Relaxed structures from a DFT study of the reaction Ti(NMe2)3* → Ti(NMe2)2* + NMe2* (further dissociation; following Ti(NMe2)4 → Ti(NMe2)3* + NMe2*; the grafted Ti is bonded to three Cu of the surface) on bare Cu(111)

They can include metastable forms and reference structures, such as a clean host or a free molecule. Learned potentials proposed many of the starting structures, and made any amorphous part.

A slab (C8Cu64H24N4Ti), relaxed in r2SCAN+rVV10 with the first 32 atoms held:
101
Lattice="10.07 0 0 -5.035 8.7209 0 0 0 25" pbc="T T F"
Cu 0 1.454 6
Cu 2.518 1.454 6
Cu 5.035 1.454 6
Cu 7.553 1.454 6
Cu -1.259 3.634 6
Cu 1.259 3.634 6
Cu 3.776 3.634 6
Cu 6.294 3.634 6
Cu -2.517 5.814 6
Cu 0 5.814 6
Cu 2.517 5.814 6
Cu 5.035 5.814 6
Cu -3.776 7.994 6
Cu -1.259 7.994 6
Cu 1.259 7.994 6
Cu 3.776 7.994 6
Cu 1.259 0.727 8.056
Cu 3.776 0.727 8.056
Cu 6.294 0.727 8.056
Cu 8.811 0.727 8.056
Cu 0 2.907 8.056
Cu 2.517 2.907 8.056
Cu 5.035 2.907 8.056
Cu 7.552 2.907 8.056
Cu -1.259 5.087 8.056
Cu 1.259 5.087 8.056
Cu 3.776 5.087 8.056
Cu 6.294 5.087 8.056
Cu -2.518 7.267 8.056
Cu 0 7.267 8.056
Cu 2.518 7.267 8.056
Cu 5.035 7.267 8.056
Cu -0.007 0.012 10.09
Cu 2.524 0.006 10.098
Cu 7.529 0.001 10.102
Cu 1.249 2.192 10.098
Cu 3.773 2.206 10.118
Cu 6.287 2.205 10.113
Cu 8.804 2.191 10.095
Cu 2.538 4.349 10.145
Cu -0.004 4.366 10.09
Cu 5.026 4.359 10.135
Cu 7.522 4.358 10.144
Cu -3.767 6.547 10.092
Cu -1.266 6.535 10.075
Cu 1.248 6.538 10.083
Cu 3.76 6.548 10.085
Cu -0.007 8.713 10.083
Cu 5.025 1.385 12.066
Cu -0.007 1.47 12.137
Cu 2.499 1.465 12.113
Cu 7.552 1.45 12.116
Cu -1.26 3.644 12.131
Cu -0.016 5.82 12.139
Cu 2.49 5.833 12.116
Cu 5.03 5.907 12.062
Cu -3.782 8.029 12.121
Cu -1.264 7.97 12.149
Cu 3.761 8.028 12.12
Cu 1.25 3.649 12.152
Cu -2.498 5.845 12.159
Cu 1.234 7.972 12.176
Cu 3.768 3.655 12.32
Cu 6.297 3.654 12.268
N 5.074 3.658 13.864
H 5.162 1.552 14.188
H 5.039 5.769 14.189
H 3.346 0.014 14.553
H 2.61 6.111 14.552
C 5.129 2.498 14.747
H -0.792 2.763 14.654
C 5.144 4.823 14.741
Ti -0.237 6.296 14.73
H -1.928 4.105 14.806
H 3.117 7.788 14.765
H -3.307 8.236 15.032
C 2.543 6.969 15.231
H 1.586 3.129 15.302
C -1.064 3.627 15.282
H 6.107 4.861 15.267
H 4.254 2.462 15.415
H 6.032 2.531 15.375
N 0.043 4.552 15.415
C -2.259 8.27 15.367
H 4.35 4.791 15.501
N 1.169 7.35 15.456
N -1.754 6.947 15.67
C 1.203 3.906 15.982
H 6.758 0.542 16.12
H 2.832 0.209 16.247
H 2.001 4.624 16.165
H 3.039 6.7 16.177
H -1.379 3.246 16.267
C 1.085 8.422 16.422
H 5.098 0.062 16.524
H -3.474 6.417 16.769
H 0.952 3.421 16.936
C -2.379 6.406 16.856
H -2.052 5.384 17.039
H 1.433 8.084 17.41
H -2.12 7.011 17.738

A slab (C8Cu64H24N4Ti), relaxed in r2SCAN+rVV10 with the first 32 atoms held:
101
Lattice="10.07 0 0 -5.035 8.7209 0 0 0 25" pbc="T T F"
Cu 0 1.454 6
Cu 2.518 1.454 6
Cu 5.035 1.454 6
Cu 7.553 1.454 6
Cu -1.259 3.634 6
Cu 1.259 3.634 6
Cu 3.776 3.634 6
Cu 6.294 3.634 6
Cu -2.517 5.814 6
Cu 0 5.814 6
Cu 2.517 5.814 6
Cu 5.035 5.814 6
Cu -3.776 7.994 6
Cu -1.259 7.994 6
Cu 1.259 7.994 6
Cu 3.776 7.994 6
Cu 1.259 0.727 8.056
Cu 3.776 0.727 8.056
Cu 6.294 0.727 8.056
Cu 8.811 0.727 8.056
Cu 0 2.907 8.056
Cu 2.517 2.907 8.056
Cu 5.035 2.907 8.056
Cu 7.552 2.907 8.056
Cu -1.259 5.087 8.056
Cu 1.259 5.087 8.056
Cu 3.776 5.087 8.056
Cu 6.294 5.087 8.056
Cu -2.518 7.267 8.056
Cu 0 7.267 8.056
Cu 2.518 7.267 8.056
Cu 5.035 7.267 8.056
Cu 1.245 2.199 10.086
Cu 3.78 2.202 10.107
Cu 6.288 2.194 10.103
Cu 8.803 2.184 10.08
Cu 2.545 4.341 10.129
Cu 7.518 4.346 10.113
Cu -0.003 4.373 10.085
Cu 5.028 4.354 10.144
Cu 1.259 6.537 10.06
Cu -3.778 6.569 10.102
Cu -1.274 6.564 10.088
Cu 3.769 6.551 10.065
Cu -5.011 8.719 10.135
Cu -2.515 8.719 10.145
Cu -0.03 8.693 10.127
Cu 2.496 8.717 10.095
Cu 5.034 1.408 12.059
Cu -0.024 1.502 12.11
Cu 7.555 1.451 12.101
Cu 2.49 1.555 12.059
Cu -1.258 3.648 12.113
Cu -2.523 5.786 12.059
Cu 2.537 5.818 12.096
Cu -0.037 5.858 12.094
Cu 5.016 5.898 12.061
Cu 3.749 8.017 12.119
Cu 1.252 3.705 12.18
Cu 1.237 7.963 12.178
Cu 6.296 3.638 12.279
Cu -3.802 8.044 12.29
Cu 3.773 3.665 12.378
Cu -1.282 8.02 12.363
N 5.127 3.556 13.903
N -2.62 8.105 13.904
H 5.167 1.439 14.193
H 2.362 1.5 14.198
Ti 1.249 5.802 14.242
H -2.558 6.011 14.248
H 5.088 5.651 14.251
H -1.307 3.928 14.488
H 3.746 7.728 14.478
C 2.302 0.558 14.764
C 5.239 2.38 14.76
C 5.089 4.703 14.802
C -2.557 6.958 14.8
H 7.892 0.34 15.229
H -0.421 2.559 15.175
H 1.341 0.563 15.303
H 6.204 2.367 15.291
C -0.66 3.624 15.316
C 3.119 7.997 15.332
N 0.538 4.433 15.363
H 4.181 4.687 15.427
H -1.637 6.981 15.409
N 1.937 7.164 15.39
H 3.107 0.572 15.515
H 4.44 2.371 15.516
H 5.958 4.704 15.477
H -3.413 6.947 15.491
H 3.717 7.881 16.25
H -1.229 3.723 16.254
H 1.693 3.051 16.465
C 1.349 4.093 16.521
H 2.23 4.735 16.587
C 1.159 7.461 16.582
H 0.798 8.499 16.564
H 0.289 6.804 16.659
H 0.774 4.206 17.452
H 1.765 7.335 17.491

A slab (C8Cu64H24N4Ti), relaxed in r2SCAN+rVV10 with the first 32 atoms held:
101
Lattice="10.07 0 0 -5.035 8.7209 0 0 0 25" pbc="T T F"
Cu 0 1.454 6
Cu 2.518 1.454 6
Cu 5.035 1.454 6
Cu 7.553 1.454 6
Cu -1.259 3.634 6
Cu 1.259 3.634 6
Cu 3.776 3.634 6
Cu 6.294 3.634 6
Cu -2.517 5.814 6
Cu 0 5.814 6
Cu 2.517 5.814 6
Cu 5.035 5.814 6
Cu -3.776 7.994 6
Cu -1.259 7.994 6
Cu 1.259 7.994 6
Cu 3.776 7.994 6
Cu 1.259 0.727 8.056
Cu 3.776 0.727 8.056
Cu 6.294 0.727 8.056
Cu 8.811 0.727 8.056
Cu 0 2.907 8.056
Cu 2.517 2.907 8.056
Cu 5.035 2.907 8.056
Cu 7.552 2.907 8.056
Cu -1.259 5.087 8.056
Cu 1.259 5.087 8.056
Cu 3.776 5.087 8.056
Cu 6.294 5.087 8.056
Cu -2.518 7.267 8.056
Cu 0 7.267 8.056
Cu 2.518 7.267 8.056
Cu 5.035 7.267 8.056
Cu 1.245 2.201 10.088
Cu 3.779 2.201 10.106
Cu 6.287 2.194 10.104
Cu 8.803 2.184 10.08
Cu 2.544 4.342 10.129
Cu 7.517 4.346 10.114
Cu -0.002 4.373 10.085
Cu 5.028 4.355 10.142
Cu 1.26 6.537 10.059
Cu -3.778 6.57 10.102
Cu -1.274 6.563 10.088
Cu 3.768 6.551 10.066
Cu -5.011 8.72 10.135
Cu -2.513 8.718 10.149
Cu -0.031 8.693 10.126
Cu 2.497 8.719 10.094
Cu 5.03 1.404 12.058
Cu -0.025 1.505 12.111
Cu 7.555 1.454 12.102
Cu 2.487 1.552 12.061
Cu -1.259 3.649 12.114
Cu -2.523 5.786 12.06
Cu 2.537 5.818 12.099
Cu -0.037 5.857 12.092
Cu 5.015 5.896 12.059
Cu 3.749 8.018 12.119
Cu 1.252 3.711 12.184
Cu 1.239 7.97 12.174
Cu 6.296 3.642 12.283
Cu -3.802 8.046 12.287
Cu 3.774 3.656 12.36
Cu -1.28 8.01 12.384
N 5.11 3.55 13.897
N -2.636 8.09 13.912
H 5.19 1.434 14.182
H 2.382 1.484 14.211
Ti 1.259 5.921 14.243
H -2.621 5.993 14.245
H 5.03 5.64 14.251
H -1.088 3.895 14.467
H 3.951 7.692 14.524
C 2.304 0.543 14.775
C 5.239 2.375 14.752
C 5.028 4.691 14.799
C -2.618 6.938 14.802
H 8.135 0.392 15.146
H 1.343 0.564 15.312
H 6.202 2.38 15.287
H -0.172 2.625 15.291
N 2.041 7.295 15.297
C 3.277 8.039 15.312
C -0.489 3.677 15.356
H 4.101 4.658 15.396
H -1.718 6.939 15.438
H 3.107 0.539 15.527
H 4.436 2.347 15.503
N 0.648 4.57 15.45
H 5.877 4.703 15.5
H -3.494 6.94 15.469
H -1.136 3.785 16.24
H 5.92 0.049 16.274
H 3.786 7.924 16.282
H 0.232 7.128 16.374
C 1.158 7.712 16.375
C 1.357 4.362 16.701
H 1.76 3.34 16.752
H 2.192 5.057 16.8
H 1.637 7.576 17.356
H 0.687 4.495 17.563

A slab (C8Cu64H24N4Ti), relaxed in r2SCAN+rVV10 with the first 32 atoms held:
101
Lattice="10.07 0 0 -5.035 8.7209 0 0 0 25" pbc="T T F"
Cu 0 1.454 6
Cu 2.518 1.454 6
Cu 5.035 1.454 6
Cu 7.553 1.454 6
Cu -1.259 3.634 6
Cu 1.259 3.634 6
Cu 3.776 3.634 6
Cu 6.294 3.634 6
Cu -2.517 5.814 6
Cu 0 5.814 6
Cu 2.517 5.814 6
Cu 5.035 5.814 6
Cu -3.776 7.994 6
Cu -1.259 7.994 6
Cu 1.259 7.994 6
Cu 3.776 7.994 6
Cu 1.259 0.727 8.056
Cu 3.776 0.727 8.056
Cu 6.294 0.727 8.056
Cu 8.811 0.727 8.056
Cu 0 2.907 8.056
Cu 2.517 2.907 8.056
Cu 5.035 2.907 8.056
Cu 7.552 2.907 8.056
Cu -1.259 5.087 8.056
Cu 1.259 5.087 8.056
Cu 3.776 5.087 8.056
Cu 6.294 5.087 8.056
Cu -2.518 7.267 8.056
Cu 0 7.267 8.056
Cu 2.518 7.267 8.056
Cu 5.035 7.267 8.056
Cu 1.244 2.193 10.077
Cu 3.776 2.205 10.105
Cu 6.285 2.197 10.106
Cu 8.803 2.18 10.081
Cu 7.519 4.343 10.114
Cu -0.006 4.379 10.092
Cu 2.545 4.353 10.13
Cu 5.033 4.361 10.142
Cu 1.256 6.54 10.063
Cu -3.776 6.563 10.106
Cu -1.256 6.561 10.112
Cu 3.767 6.553 10.067
Cu -2.521 8.715 10.144
Cu -0.04 8.711 10.095
Cu 2.508 8.719 10.083
Cu -5.017 8.708 10.152
Cu 5.023 1.416 12.063
Cu -0.019 1.491 12.11
Cu 2.487 1.544 12.062
Cu 7.546 1.453 12.099
Cu -1.259 3.639 12.112
Cu 1.248 3.674 12.129
Cu -2.511 5.772 12.055
Cu 2.522 5.837 12.114
Cu 5.002 5.903 12.069
Cu 1.208 8.015 12.118
Cu 0.023 5.844 12.15
Cu 3.735 8.008 12.169
Cu 6.293 3.642 12.305
Cu 3.774 3.671 12.319
Cu -3.801 8.027 12.306
Cu -1.272 8.016 12.325
N 5.065 3.635 13.898
N -2.577 7.971 13.885
H 2.394 1.346 14.248
H 5.059 1.53 14.232
H 5.077 5.74 14.237
H -2.507 5.855 14.165
Ti 1.968 7.014 14.27
H 7.727 1.42 14.444
H 0.925 4.084 14.495
C -2.41 6.794 14.731
C 2.432 0.391 14.792
C 5.041 2.478 14.786
C 4.977 4.79 14.778
H 9.401 1.11 14.914
C 8.352 0.931 15.195
H -1.414 6.786 15.195
H 4.002 4.805 15.296
N 3.025 8.239 15.272
H 3.326 0.401 15.433
H 4.135 2.486 15.408
H 1.552 0.354 15.451
H 5.908 2.482 15.463
H -0.463 4.434 15.538
C 0.63 4.526 15.45
H 5.763 4.762 15.549
N 1.052 5.909 15.538
H -3.165 6.773 15.531
H 8.17 1.416 16.167
H 4.852 7.699 16.18
H 1.083 3.932 16.26
C 3.771 7.622 16.359
H 3.525 6.562 16.46
C 0.767 6.438 16.863
H 1.031 7.494 16.933
H -0.303 6.342 17.095
H 3.55 8.114 17.316
H 1.319 5.886 17.638

A slab (C8Cu64H24N4Ti), relaxed in r2SCAN+rVV10 with the first 32 atoms held:
101
Lattice="10.07 0 0 -5.035 8.7209 0 0 0 25" pbc="T T F"
Cu 0 1.454 6
Cu 2.518 1.454 6
Cu 5.035 1.454 6
Cu 7.552 1.454 6
Cu -1.259 3.634 6
Cu 1.259 3.634 6
Cu 3.776 3.634 6
Cu 6.294 3.634 6
Cu -2.518 5.814 6
Cu 0 5.814 6
Cu 2.518 5.814 6
Cu 5.035 5.814 6
Cu -3.776 7.994 6
Cu -1.259 7.994 6
Cu 1.259 7.994 6
Cu 3.776 7.994 6
Cu 1.259 0.727 8.056
Cu 3.776 0.727 8.056
Cu 6.294 0.727 8.056
Cu 8.811 0.727 8.056
Cu 0 2.907 8.056
Cu 2.518 2.907 8.056
Cu 5.035 2.907 8.056
Cu 7.552 2.907 8.056
Cu -1.259 5.087 8.056
Cu 1.259 5.087 8.056
Cu 3.776 5.087 8.056
Cu 6.294 5.087 8.056
Cu -2.518 7.267 8.056
Cu 0 7.267 8.056
Cu 2.518 7.267 8.056
Cu 5.035 7.267 8.056
Cu 0.024 0 10.135
Cu 1.245 2.201 10.088
Cu 3.778 2.201 10.106
Cu 6.287 2.195 10.105
Cu 8.803 2.185 10.08
Cu 2.544 4.342 10.128
Cu 7.517 4.346 10.114
Cu -0.003 4.374 10.085
Cu 5.028 4.356 10.142
Cu 1.259 6.538 10.06
Cu -3.777 6.57 10.103
Cu -1.274 6.563 10.089
Cu 3.768 6.552 10.066
Cu -2.514 8.719 10.148
Cu -0.031 8.693 10.127
Cu 2.496 8.719 10.094
Cu 5.03 1.405 12.058
Cu -0.024 1.506 12.111
Cu 7.555 1.457 12.101
Cu 2.486 1.552 12.061
Cu -1.259 3.649 12.114
Cu -2.522 5.785 12.06
Cu 2.536 5.82 12.097
Cu -0.034 5.856 12.096
Cu 5.015 5.898 12.059
Cu 3.748 8.019 12.119
Cu 1.252 3.711 12.182
Cu 1.239 7.973 12.175
Cu 6.295 3.644 12.286
Cu -3.802 8.047 12.287
Cu 3.773 3.657 12.356
Cu -1.278 8.008 12.383
N 5.103 3.555 13.897
N -2.633 8.082 13.911
H 5.193 1.439 14.181
H 2.392 1.475 14.215
Ti 1.274 5.941 14.248
H -2.627 5.983 14.241
H 5.013 5.644 14.252
H -1.02 3.867 14.468
H 3.996 7.713 14.539
C 2.312 0.533 14.777
C 5.234 2.38 14.751
C 5.011 4.694 14.8
C -2.621 6.927 14.799
H 8.167 0.418 15.131
H 1.352 0.554 15.317
H 6.194 2.391 15.292
H -0.098 2.635 15.342
N 2.072 7.322 15.276
C 3.307 8.067 15.311
C -0.438 3.681 15.375
H 4.081 4.657 15.39
H -1.721 6.922 15.436
H 3.117 0.526 15.527
H 4.427 2.346 15.499
N 0.679 4.599 15.474
H 5.856 4.709 15.506
H -3.497 6.932 15.465
H 5.933 0.089 16.212
H -1.107 3.794 16.242
H 0.228 7.175 16.299
C 1.16 7.75 16.325
H 3.796 7.962 16.292
C 1.362 4.431 16.746
H 1.77 3.413 16.833
H 2.19 5.134 16.844
H 1.606 7.612 17.321
H 0.672 4.582 17.59
